Calculated properties

1. amorphous InGaZnO4 with a low mass density of 4.75 g cm⁻³, In atom (bonded to 5 O; 3.77 Å from the defect) at interstitial H (charge -1; as a hydroxyl; nearest metals Zn at 2.6 Å, Zn at 2.7 Å, In at 3.0 Å, Ga at 3.5 Å and In at 3.8 Å): LAK on r²SCAN geometries (remark: such values missed their lab check, which had only other elements; a learned potential made the glass; the structure isn't a minimum in HSE06; metals trap two of the electrons, and in HSE06 such forms are almost never as stable as charge +1; includes a lasting rearrangement of the glass) ¹¹⁵In nuclear quadrupole coupling constant (C_Q) 253 MHz
2. near-interfacial V_O in an amorphous La2O3/SiO2 bilayer, both layers amorphous, 0.3 Å into the amorphous SiO2 from interface 1, total charge +2, reaction: H in the O vacancy + H on a nearby anion → the vacancy + H2: r2SCAN (remark: one path at one site in one model; the end was held apart, and is no minimum; the reactants have a lower arrangement; not checked against measurements) energy difference between final and initial states, E_f − Ei 1.78 eV
3. surface step Al(CH3)3* + CuI* → Al(CH3)3I* + Cu* on the Al/Cu-terminated (001) surface of η2-CuAl, indexed with b < c < a: optB88-vdW//rev-vdW-DF2 (remark: this method puts whole depositions too far uphill) reaction energy relative to isolated adsorbed species, without coadsorbate interactions 0.61 eV
4. a bilayer of WSSe (S-W-Se from the bottom) on WSSe (Se-W-S from the bottom) midway between AbA BcB and AbA CaC stacking, at +2% biaxial strain, sites lettered from the bottom, anions in capitals: r²SCAN+rVV10 (remark: not checked against measurements) stacking energy relative to AbA BcB 16.33 meV per unit cell, d_int (distance between the layers' facing atomic planes) 3.183 Å
5. Ti adatom on Ir(100): r²SCAN+rVV10 dTS(ad–Ir), shortest, lowest-barrier hop 2.26 Å, adatom z coordinate at the saddle point of the easiest hop, with the clean surface's topmost atom at z = 0 1.80 Å, q_Bader at the saddle point of the easiest hop 1.32 e, adatom spin moment magnitude (Hirshfeld) at the lowest-barrier hopping saddle point 0.00 Bohr magnetons
6. gaseous TaF4(OH), name: tetrafluoro(hydroxo)tantalum: binary-encounter-Bethe (BEB) theory on G0W0 levels//ωB97X-D3(BJ) (remark: not checked against measurements) σ_ion (total, electron impact, 200 eV) 9.40 Å², σ_ion (total, electron impact, 500 eV) 6.20 Å², σ_ion (total, electron impact, 1000 eV) 3.94 Å²
7. HfO2 (space group Pca21), Ti on Hf's site, charge -2, spin 1, about C1 symmetry, nucleus: Hf with 7 O at 2.04 to 2.23 Å, 3.88 Å from the atom with the most spin: HSE06 (remark: hardly checked against measurements for such a metal; the electron may be partly the host's own; the isotropic part lacks core polarization) isotropic component of the ¹⁷⁷Hf hyperfine tensor 2.03 MHz, axial part (A∥ − A_iso)/2 of the ¹⁷⁷Hf hyperfine tensor 0.13 MHz
8. amorphous Ga-Zn oxide (Ga:Zn = 1:1), O atom (bonded to 3 Ga and 1 Zn; to 2 Ga and 1 Zn without the defect; 3.81 Å from the defect) at interstitial H (charge -1; as a hydroxyl; nearest metals Zn at 2.6 Å, Ga at 2.6 Å, Zn at 2.7 Å, Zn at 2.8 Å and Ga at 2.9 Å): r2SCAN (remark: not checked against measurements; a learned potential made the glass; metals trap two of the electrons; without the cell's charged background, about 0.2 eV higher per unit of positive charge; with the core hole its sign may differ) initial-state O 1s core-level binding energy shift relative to the O average in the defect-free film -0.27 eV, O 1s BE shift (initial state only, same atom, defective minus pristine) 0.08 eV
9. tetragonal Ru2Al3 (space group I4/mmm), freestanding 1.31 nm thick membrane with (110) surface orientation, made, number of atomic layers N = 6: r2SCAN N(EF) 0.481 states/(eV atom)
10. Ni(acac)2 adsorbed on Al-terminated Ni2Al3(10-11), acac: acetylacetonate: RPBE//rev-vdW-DF2 (remark: the same calculation in rev-vdW-DF2 missed its lab check on binding energies) G_ads (harmonic), 10 Pa, 200 °C -1.60 eV, G_ads (harmonic), 10 Pa, 300 °C -1.29 eV, G_ads (harmonic), 10 Pa, 400 °C -0.98 eV
11. SiH3CH3(ads) → CH3(ads) + SiH3(ads) on Si-terminated TiSi2(111) (C54 phase) precovered with 4.4×10¹⁴ CH3CH(CH3)O per cm², in-plane cell area 1.36 nm²: harmonic transition-state theory on optB88-vdW//rev-vdW-DF2 (remark: the same calculation in rev-vdW-DF2 missed its lab check on clean surfaces' barriers; the surface itself rearranges; the layer rearranges into a lower form than its reference; an adsorbed state may be short-lived; the layer has a lower arrangement that the search missed; counts from the reactant's rearranged layer; the top may be too high, as its layer is in a higher form than the reactant's; the search may have missed a lower arrangement of the layer) 200 °C forward rate constant, log10(k/s⁻¹) -12.0, 300 °C forward rate constant, log10(k/s⁻¹) -8.3, 400 °C forward rate constant, log10(k/s⁻¹) -5.7
12. non-crystalline In-Zn oxide of metal composition In:Zn = 1:3, Zn atom (bonded to 4 O; 3.96 Å from the defect) at an O vacancy (charge +2; the missing O was bonded to 2 In and 1 Zn; nearest metals In at 2.4 Å, In at 2.4 Å, Zn at 2.7 Å, Zn at 3.0 Å and Zn at 3.4 Å): r2SCAN (remark: not checked against measurements; a learned potential made the glass; without the cell's charged background, about 0.2 eV higher per unit of positive charge; with the core hole its sign may differ) initial-state Zn 1s core-level binding energy shift relative to the Zn average in the defect-free film 0.08 eV, Zn 1s BE shift (initial state only, same atom, defective minus pristine) 0.21 eV
13. cubic ZrC (space group Fm-3m), Cd diffusing by the vacancy mechanism, on the C sublattice, in a pair with one C vacancy: r2SCAN (remark: not checked against measurements; activation energies built on it missed their lab check) migration barrier in all three dimensions 3.39 eV, energy of the highest solute–vacancy exchange transition state above the lowest-energy solute–vacancy pair 2.02 eV
14. β-Ga2O3 (space group C2/m), Li on Ga's site next to S on O's site, charge 0, on the Ga site with 4 O at 1.84 to 1.87 Å and the O site with 3 Ga at 1.84 to 1.94 Å, atom: S with 1 O at 1.73 Å, 2 Ga at 2.29 to 2.52 Å and 1 Li at 2.52 Å, part of the defect: r²SCAN ΔSCF (remark: such values missed their lab check, which had only other elements) S 2p core-level binding energy shift relative to substitutional S on the O site in charge state 0 1.30 eV, S 2p initial-state CLS vs. S_O (q = 0) 1.24 eV, core-hole screening contribution to the S 2p binding-energy shift with respect to substitutional S_O with charge 0 0.06 eV
15. MoSi2 (space group I4/mmm), free-standing 1.19 nm thick (101) film, 12 atomic layers, both faces Si-terminated and cut 0.99 Å above the next Mo layer, with 7.4 N atoms/nm² adsorbed in an ordered layer on the top face: RPBE on rescaled r²SCAN geometries (remark: partly reconstructed from the ideal cut) DOS at EF per conductor atom 0.481 states/(eV atom)
16. Ge(110), with one H on each top Ge atom, etch step (*Ge)(*GeH)2Ge(CH3) + HF(g) → (*Ge)(*GeH)GeF(CH3) + *GeH2 (HF breaking the Ge-Ge chain bond), 1.36 nm² cell: r²SCAN+rVV10 (remark: this method missed its lab check on barriers) activation energy Ea with respect to the adsorbed reactant state 2.10 eV, energy of the transition state with respect to the infinitely separated reactants 1.89 eV, energy barrier for the reverse reaction 1.19 eV
17. the reaction Si2Cl6* → 2 SiCl3* on Si-terminated CoSi2(111) precovered with 3.4 (Cp) per nm², 1.49 nm² cell: rev-vdW-DF2 (remark: this method missed its lab check on clean surfaces' barriers; the layer rearranges into a higher form than its reference, and a lower one may exist; the search may have missed a lower arrangement of the layer; the barrier may be too low, as DFT didn't follow the whole path; DFT didn't follow the whole path) forward activation barrier from the adsorbed reactant 3.00 eV, transition-state level on the energy profile, with the gas-phase reactant as zero 2.44 eV
18. tetragonal InAlP2 (space group P-4m2), Ta at an interstitial site (Ta_i): r²SCAN with HSE06 band edges (remark: a lower state may be missing; such peaks were too low in GaN) luminescence band maximum for radiative capture of an electron by the defect with charge +2 1.01 eV
19. substrate-free HfO2 film with a thickness of 6 cation layers, cut parallel to the (111) plane of the polar Pca21 crystal, polar axis along c, 1×2 supercell (90 Å²) with 2 OH⁻ adsorbed on the positive surface and 2 H⁺ on the negative surface, 2 Y substituting for Hf and 1 oxygen vacancy, dopants in the outermost cation layer of the positive polar surface: r²SCAN on r²SCAN+rVV10 geometries (remark: not checked against measurements) energy of solution of cubic bixbyite Y2O3 with formation of monoclinic HfO2 -1.118 eV per Y
20. amorphous In-Zn oxide (In:Zn = 5:1), In atom (with a share of the trapped electrons; neighbours O at 2.09, 2.12, 2.18 and 2.25 Å; nearest metal In at 2.94 Å; 1.93 Å from the defect) at an O vacancy with one H 2.8 Å away (charge -1; as H on metal; the missing O was bonded to 3 In; the metals nearest to the vacant site are In at 1.5 Å, In at 1.9 Å, In at 2.3 Å, In at 2.8 Å and In at 3.4 Å): r²SCAN ΔSCF (remark: not checked against measurements; a learned potential made the glass; metals trap two of the electrons, and in HSE06 such forms are almost never as stable as charge +1; without the cell's charged background, about 0.2 eV higher per unit of positive charge) ΔBE(In 3d) relative to the In mean in the defect-free film -0.22 eV
21. individual Ga adatom on the TiN(111) slab whose next-layer N sites are saturated with adsorbed NH: rev-vdW-DF2 (remark: the same calculation in r2SCAN+rVV10 missed its lab check on metal adatoms; an idealized termination) adatom adsorption energy E_ads (gas-phase atom as zero, negative if bound) -2.328 eV
22. bare rutile GeO2(110), ordered monolayer of C6H6O (R-OH → RO* + H*, R = phenyl, H* on a surface anion), areal density 3.74 nm⁻², 2-molecule supercell: BEEF-vdW on rev-vdW-DF2 geometries (remark: not checked against measurements; sensitive to the slab's thickness) reaction energy per molecule relative to the uncoated surface and gas-phase molecules (negative = favorable) -0.98 eV
23. α-cristobalite SiO2(101) with 4.9 single silanols per nm², band of the antisymmetric C-H stretch of CH3 bonded to N (the higher in wavenumber of 2 such; 4 modes per cell) at the reacting site after the step O-SiMe3* + SiH(NMe2)3 → O-SiH(NMe2)2* + SiMe3(NMe2) (earlier: SiMe3(NMe2) binds at O-H and loses NMe2 as HNMe2), 1.6 nm² cell: r²SCAN+rVV10 (remark: the product may have lower forms) average length of the stretching bonds 1.092 Å, longitudinal interatomic force constant (Cartesian IFC) of the bond 30.0 eV/Å²
24. tetragonal ZrSiO4 (space group I41/amd), diffusion of interstitial Sb, path: the lowest for long-range travel along one line, charge +3: r2SCAN (remark: not checked against measurements) migration barrier at a hydrostatic volumetric strain of -1.5% 1.669 eV, migration barrier at a hydrostatic volumetric strain of +1.5% 1.752 eV, Em at -2% biaxial (001) in-plane strain 1.617 eV, minimum hopping barrier among orientations at ε = -1% under uniaxial stress σ ∥ [100] 1.714 eV, minimum hopping barrier among orientations at ε = +1% under uniaxial stress σ ∥ [100] 1.740 eV
25. the aqueous cleavage of the Si-Si bond of SiHF-Si on an edge of a ten-atom cage cut from silicon and capped with H, as on a (100) face (a cluster model of silicon) by water (helped by H3PO4), 3 further explicit waters, etchant at 1 mol/L, associative path: B3LYP-D4/C-PCM (remark: this method missed its lab check) Gibbs free energy at 25 °C of the upper point relative to the lower point (points taken from the ωB97M-V barrier) 97.6 kJ/mol
26. polar orthorhombic (Pca21) HfO2 with Al on 6.25% of the cation sites and W on 3.12% of the cation sites, stress-free boundary conditions, one quasirandom Hf29Al2WO64 simulation cell, whole-cell polarization switching that swaps polar and spacer layers: LDA (remark: the same calculation in r2SCAN+rVV10 missed its lab check; real films switch at far lower fields) Ec,int from the path's maximum slope, forward direction 14.4 MV/cm, backward intrinsic coercive field (maximum-slope estimate from the switching path) 13.5 MV/cm
27. amorphous In-Ga-Zn oxide (In:Ga:Zn = 3:2:1), O atom (of a hydroxyl; neighbours Zn at 1.97 Å (which has 5 O), Zn at 2.16 Å (4 O), In at 2.22 Å (6 O); H at 0.984 Å; 0.98 Å from the defect) at interstitial H (charge +1; as a hydroxyl; nearest metals Zn at 2.4 Å, In at 2.5 Å, Zn at 2.5 Å, Ga at 2.6 Å and Zn at 2.7 Å): HSE06 ΔSCF on r²SCAN geometries (remark: a learned potential made the glass; without the cell's charged background, about 0.2 eV higher per unit of positive charge) ΔBE(O 1s) relative to the O mean in the defect-free film 1.69 eV
28. wurtzite GaN, As-Fe pair (As_N–Fe_Ga), charge -1, spin 2, about C1 symmetry, nucleus: Ga with 4 N at 1.90 to 1.96 Å, 3.23 Å from the atom with the most spin: PBEsol on HSE06 geometries (remark: the isotropic part lacks core polarization) A_iso(⁶⁹Ga) 15.6 MHz, ⁶⁹Ga anisotropic hyperfine parameter b (A∥ = a + 2b) 0.94 MHz
29. gaseous NbCl5(NCMe), name: (acetonitrile)pentachloroniobium: PBE0-D3(BJ)//ωB97X-D3(BJ) (remark: not checked against measurements; the ion may have a lower form) adiabatic electron affinity (AEA) with the anion as a loose complex of fragments 2.86 eV
30. Ni(iPr-amd)2 adsorbed on Al/Ni-terminated NiAl(110) precovered with 4.9 C2H5 per nm², 1.64 nm² cell, iPr-amd: N,N'-diisopropylacetamidinate: rev-vdW-DF2 longest intra-adsorbate C-C bond length 1.54 Å, maximum Ni–N bond distance in the adsorbate 1.95 Å, maximum C–N bond distance in the adsorbate 1.46 Å
31. cubic RhAl (space group Pm-3m), In on the Al site (In_Al), element-rich limits at μi = μi(pure element) or where a vacancy formation energy reaches zero, other compounds neglected: PBEsol on r²SCAN geometries (remark: not checked against measurements) solution energy of In under Rh-rich conditions, relative to bulk In -0.28 eV, solution energy of In under Al-rich conditions, relative to bulk In 1.65 eV
32. rutile TiO2 (space group P42/mnm), Ag on Ti's site, charge 0, spin 1/2, about D2h symmetry, nucleus: Ti with 6 O at 1.90 to 2.01 Å, 3.6 Å from the atom with the most spin, mean of 4 alike: HSE06 (remark: not checked against measurements; this charge is never the stable one) quadrupole coupling constant eQV_zz/h for titanium-47 -25.3 MHz, asymmetry parameter of the electric-field-gradient (EFG) tensor 0.32